Compound  Case  Method  Remark  ΔE$_{B}$(Ga 1s, initial state) with respect to the pristine-film Ga average [eV]  Change in the atom's initial-state Ga 1s binding energy on introducing the defect [eV]
a-InGaZnO (In:Ga:Zn = 2:3:1)  Ga atom (bonded to 4 O; 3.35 Å from the defect) at interstitial H (charge -1; as a hydroxyl; nearest metals Zn at 2.4 Å, Zn at 2.5 Å, In at 2.6 Å, Ga at 2.9 Å and Ga at 3.3 Å)  DFT (r2SCAN)  not checked against measurements; a learned potential made the glass; metals trap two of the electrons, and in HSE06 such forms are almost never as stable as charge +1; includes a lasting rearrangement of the glass; without the cell's charged background, about 0.2 eV higher per unit of positive charge; with the core hole its sign may differ  0.07  -0.04
amorphous In-Ga-Zn oxide (In:Ga:Zn = 1:3:2)  Ga atom (bonded to 4 O; 3.48 Å from the defect) at interstitial H (charge +1; as a hydroxyl; nearest metals Ga at 2.3 Å, Zn at 2.4 Å, Zn at 2.5 Å, Zn at 2.7 Å and Ga at 2.9 Å)  DFT (r2SCAN)  not checked against measurements; a learned potential made the glass; includes a lasting rearrangement of the glass; without the cell's charged background, about 0.2 eV higher per unit of positive charge; with the core hole its sign may differ  0.54  0.13
a-InGaZnO (In:Ga:Zn = 3:2:1)  Ga atom (bonded to 4 O; to 5 O without the defect; 3.90 Å from the defect) at an O vacancy holding one H (charge -1; as H on metal; the missing O was bonded to 2 In and 2 Ga; nearest metals Ga at 1.7 Å, Ga at 1.9 Å, In at 2.9 Å, In at 3.4 Å and In at 3.4 Å)  DFT (r2SCAN)  not checked against measurements; a learned potential made the glass; it may ionize in a larger cell; metals trap two of the electrons, and in HSE06 such forms are almost never as stable as charge +1; includes a lasting rearrangement of the glass; without the cell's charged background, about 0.2 eV higher per unit of positive charge; with the core hole its sign may differ  0.46  0.55
amorphous Ga-Zn oxide (Ga:Zn = 2:1)  Ga atom (bonded to 4 O; 3.30 Å from the defect) at interstitial H (charge -1; as a hydroxyl; nearest metals Ga at 2.4 Å, Zn at 2.5 Å, Zn at 2.7 Å, Ga at 3.2 Å and Ga at 3.2 Å)  DFT (r2SCAN)  not checked against measurements; a learned potential made the glass; metals trap two of the electrons; without the cell's charged background, about 0.2 eV higher per unit of positive charge; with the core hole its sign may differ  -0.12  -0.36
amorphous Ga2O3  Ga atom (bonded to 4 O; 3.55 Å from the defect) at an O vacancy (charge +2; the missing O was bonded to 3 Ga; nearest metals Ga at 1.7 Å, Ga at 2.1 Å, Ga at 2.8 Å, Ga at 3.1 Å and Ga at 3.6 Å)  DFT (r2SCAN)  not checked against measurements; a learned potential made the glass; includes a lasting rearrangement of the glass; without the cell's charged background, about 0.2 eV higher per unit of positive charge; with the core hole its sign may differ  1.17  0.58
amorphous Ga-Zn oxide (Ga:Zn = 1:1)  Ga atom (bonded to 4 O; 2.22 Å from the defect) at an O vacancy (charge +2; the missing O was bonded to 3 Ga; nearest metals Ga at 1.8 Å, Ga at 2.2 Å, Ga at 2.5 Å, Zn at 2.9 Å and Zn at 3.8 Å)  DFT (r2SCAN)  not checked against measurements; a learned potential made the glass; includes a lasting rearrangement of the glass; without the cell's charged background, about 0.2 eV higher per unit of positive charge; with the core hole its sign may differ  0.14  0.35
a-Ga-Zn-O (cation ratio Ga:Zn = 5:1)  Ga atom (neighbours O at 1.83, 1.85 and 1.87 Å; H at 1.55 Å; nearest metal Ga at 3.08 Å; 1.55 Å from the defect) at an O vacancy holding one H (charge -1; as H on metal; the missing O was bonded to 3 Ga and 1 Zn; nearest metals Ga at 1.6 Å, Ga at 1.7 Å, Ga at 2.3 Å, Zn at 2.6 Å and Ga at 3.4 Å)  DFT (r2SCAN)  not checked against measurements; a learned potential made the glass; metals trap two of the electrons; without the cell's charged background, about 0.2 eV higher per unit of positive charge; with the core hole its sign may differ  -0.17  -0.24
a-In-Ga-O (cation ratio In:Ga = 1:5)  Ga atom (bonded to 5 O; 3.78 Å from the defect) at an O vacancy (charge 0; the missing O was bonded to 1 In and 2 Ga; nearest metals In at 1.4 Å, Ga at 1.5 Å, Ga at 2.5 Å, In at 3.4 Å and Ga at 3.6 Å)  DFT (r2SCAN)  not checked against measurements; a learned potential made the glass; with the core hole its sign may differ  -0.06  -0.12